unfunctionalized Cu2O(111), ordered monolayer of the phosphonic acid C6H6F9O3P (R-PO(OH)2 → RPO3H* + H*, R = 1H,1H,2H,2H-perfluorohexyl, H* on a surface anion); optB88-vdW on rev-vdW-DF2 geometries (remark: this kind of calculation missed its lab check; a non-stoichiometric surface may be more stable; at one density or more, includes a rearrangement of the surface; at one density or more, a proton has passed between the heads, so the equation gives their average form; at one density or more, protons moved, so the layer isn't quite the equation's product); surface density that minimises the energy per adsorbed molecule (1.61, 2.15 and 3.23 compared) 2.15 molecules/nm²
bare (111)-oriented copper surface, ordered monolayer of the phosphonic acid C10H6F17O3P (R-PO(OH)2 → RPO3H* + ½ H2, R = 1H,1H,2H,2H-perfluorodecyl); r2SCAN+rVV10 on rev-vdW-DF2 geometries (remark: this kind of calculation missed its lab check); surface density that minimises the energy per adsorbed molecule (2.6, 3.04 and 3.64 compared) 3.64 molecules/nm²
bare (110)-oriented tungsten surface, ordered monolayer of the thiol C11H24S (R-SH → RS* + ½ H2, R = undecyl); BEEF-vdW on rev-vdW-DF2 geometries (remark: this kind of calculation missed its lab check); surface density that minimises the energy per adsorbed molecule (3.54, 4.04 and 4.72 compared) 3.54 molecules/nm²
unmodified HfO2(-111) in the monoclinic phase, ordered monolayer of the sulfonic acid C6H6O3S (R-SO3H → RSO3* + H*, R = phenyl, H* on a surface anion); BEEF-vdW on rev-vdW-DF2 geometries (remark: this kind of calculation missed its lab check); more stable of the coverages 2.29 and 4.58 by energy per molecule 2.29 molecules/nm²
bare monoclinic WO3(001), ordered monolayer of the carboxylic acid C13H10O2 (R-COOH → RCOO* + H*, R = biphenyl-4-yl, H* on a surface anion); rev-vdW-DF2 (remark: this kind of calculation missed its lab check; at one density or more, protons moved, so the layer isn't quite the equation's product); more stable of the coverages 1.84 and 3.69 by energy per molecule 3.69 molecules/nm²
bare Mo(110), ordered monolayer of the phosphonic acid C4H11O3P (R-PO(OH)2 → RPO3H* + ½ H2, R = butyl); rev-vdW-DF2 (remark: this kind of calculation missed its lab check); surface density that minimises the energy per adsorbed molecule (3.58, 4.09 and 4.77 compared) 4.77 molecules/nm²
Al2O3(0001) (α phase, clean surface), ordered monolayer of the alcohol C10H5F17O (R-OH → RO* + H*, R = 1H,1H,2H,2H-perfluorodecyl, H* on a surface anion); r2SCAN+rVV10 on rev-vdW-DF2 geometries (remark: this kind of calculation missed its lab check; at one density or more, a surface atom has sunk, which raises the work function, and another form may be as low); surface density that minimises the energy per adsorbed molecule (2.04, 2.56 and 3.41 compared) 2.04 molecules/nm²
unmodified ZrO2(-111) in the monoclinic phase, ordered monolayer of the carboxylic acid C13H26O2 (R-COOH → RCOO* + H*, R = dodecyl, H* on a surface anion); BEEF-vdW on rev-vdW-DF2 geometries (remark: this kind of calculation missed its lab check); more stable of the coverages 2.25 and 4.51 by energy per molecule 2.25 molecules/nm²
bare Ru(0001), ordered monolayer of the thiol C11H25NS (R-SH → RS* + ½ H2, R = 11-aminoundecyl); rev-vdW-DF2 (remark: this kind of calculation missed its lab check); surface density that minimises the energy per adsorbed molecule (3.97, 4.54 and 5.29 compared) 3.97 molecules/nm²
bare (111)-oriented platinum surface, ordered monolayer of the thiol C4H10S (R-SH → RS* + ½ H2, R = butyl); rev-vdW-DF2 (remark: this kind of calculation missed its lab check); surface density that minimises the energy per adsorbed molecule (3.75, 4.28 and 5 compared) 3.75 molecules/nm²
α-quartz SiO2(0001) with 9.7 geminal silanols per nm², ordered monolayer of the silanetriol C12H25F3O3Si (O-H* + R-Si(OH)3 → O-Si(OH)2R* + H2O, R = 12,12,12-trifluorododecyl); BEEF-vdW on rev-vdW-DF2 geometries (remark: this kind of calculation missed its lab check; the silanes aren't cross-linked; at one density or more, includes a rearrangement of the surface); more stable of the coverages 3.25 and 4.87 by energy per molecule 3.25 molecules/nm²
unfunctionalized TiN(100), ordered monolayer of the carboxylic acid C9H18O2 (R-COOH → RCOO* + ½ H2, R = octyl); BEEF-vdW on rev-vdW-DF2 geometries (remark: this kind of calculation missed its lab check); surface density that minimises the energy per adsorbed molecule (3.2, 3.74 and 4.48 compared) 4.48 molecules/nm²
bare (110)-oriented tantalum surface, ordered monolayer of the phosphonic acid C4H11O3P (R-PO(OH)2 → RPO3H* + ½ H2, R = butyl); rev-vdW-DF2 (remark: this kind of calculation missed its lab check; at one density or more, a proton has passed between the heads, so the equation gives their average form); surface density that minimises the energy per adsorbed molecule (3.72, 4.35 and 5.21 compared) 4.35 molecules/nm²
bare rutile SnO2(110), ordered monolayer of the thiol C18H38S (R-SH → RS* + H*, R = octadecyl, H* on a surface anion); r2SCAN+rVV10 on rev-vdW-DF2 geometries (remark: this kind of calculation missed its lab check; sensitive to the slab's thickness; at one density or more, the slab's gap closes, so charge may pass between its sides); surface density that minimises the energy per adsorbed molecule (2.33, 3.11 and 4.66 compared) 2.33 molecules/nm²
bare anatase TiO2(101), ordered monolayer of the carboxylic acid C13H10O2 (R-COOH → RCOO* + H*, R = biphenyl-4-yl, H* on a surface anion); BEEF-vdW on rev-vdW-DF2 geometries (remark: this kind of calculation missed its lab check; at one density or more, protons moved, so the layer isn't quite the equation's product); surface density that minimises the energy per adsorbed molecule (2.58, 3.45 and 5.17 compared) 3.45 molecules/nm²
bare (0001)-oriented cobalt surface, ordered monolayer of the carboxylic acid C12H24O2 (R-COOH → RCOO* + ½ H2, R = undecyl); r2SCAN+rVV10 on rev-vdW-DF2 geometries (remark: this kind of calculation missed its lab check); surface density that minimises the energy per adsorbed molecule (3.81, 4.76 and 5.44 compared) 4.76 molecules/nm²